[rev-vdW-DF2] SiH2Cl2 adsorbed on Si-terminated TaSi2(10-12) precovered with 11.8 Si per nm², 1.53 nm² cell: r(Cl–Si) within the adsorbate = 2.06 Å, longest Si-H bond length in the adsorbate = 1.49 Å
[rev-vdW-DF2] SiH2Cl2 adsorbate on the Si termination of NiSi2(111) with an existing PF3 adlayer (1.7 PF3 nm⁻²), A = 1.15 nm² (remark: an adsorbed state may be short-lived): r(Cl–Si) within the adsorbate = 2.06 Å, r(Si–H) within the adsorbate = 1.48 Å
[rev-vdW-DF2] Si2Cl6 adsorbed on Si-terminated IrSi(011) (axes b < a < c) precovered with 3.8 PF3 per nm², A = 1.57 nm²: r(Cl–Si) within the adsorbate = 2.05 Å, Si–Si bond distance in the adsorbate = 2.35 Å